Simulation summary

Q: What does GGA-PBEsol give for SnSi7C2Ge6 in Cm, No. 8?
A: The unit cell dimension a is 6.529 angstrom, the lattice parameter b is 3.777 angstrom and the lattice parameter c is 24.89 angstrom.

Q: What does SevenNet-l3i5+D3(BJ) (machine-learned potential) give for a neutral vacant titanium site in TiSi4C5 in Imm2, No. 44 (relative to the pure elements, supercell of 50 atoms)?
A: The formation energy E_f is 5.43 eV.

Q: What does GGA-PBEsol give for K3NaAu2As2 in Pm, No. 6?
A: The formation energy is -0.46 eV/atom.

Q: What does HSE03 give for a Ba2AuCu(010) slab in Amm2, No. 38 (film 4.5 angstroms in thickness) (remark: doubtful: it includes the strain energy of another functional's geometry)?
A: The specific surface energy is 0.42 J/m2.

Q: What does optB88-vdW give for a neutral nickel-on-zinc antisite defect (next to 10 Zn) in YNiZn11 in P-1, No. 2 (relative to the pure elements, supercell of 26 atoms) (remark: doubtful: it includes the strain energy of another functional's geometry)?
A: The formation energy E_f is -0.63 eV.

Q: What does r2SCAN+D3(BJ)-ATM give for a neutral P vacancy (site 1 of 3) in In5GaP6 in C2 (36-atom cell) (remark: doubtful: the moment doesn't fit the electron count, so bands are partly filled on this k-mesh)?
A: The cell spin magnetic moment is 0.833 Bohr magnetons and the maximum site-projected spin moment is 0.056 Bohr magnetons.

Task: estimate the r²SCAN result for Ta10W8CoRu in I4/mmm, No. 139.
Answer: formation energy -0.13 eV/atom

Q: What does LDA give for Mn2SSe2 in R-3m, No. 166?
A: The formation energy is -0.37 eV/atom.

Task: estimate the r2SCAN+D3(BJ)-ATM result for the (100) surface of Sr3GeO in Pnma (14.2 Å film).
Answer: specific surface energy 0.74 J/m2

Q: What does r²SCAN give for RbLuO2 in P6_3/mmc, No. 194?
A: The unit cell dimension a is 3.399 angstrom and the lattice parameter c is 12.96 angstrom.

Task: estimate the r²SCAN result for CdH2F4 in Fddd, No. 70.
Answer: formation energy -2.03 eV/atom

Task: estimate the r2SCAN+SOC result for a SbP5(001) slab in P2_1/m, No. 11 (film 16.3 angstroms in thickness) (remark: doubtful: it includes the strain energy of another functional's geometry).
Answer: specific surface energy 0.37 J/m2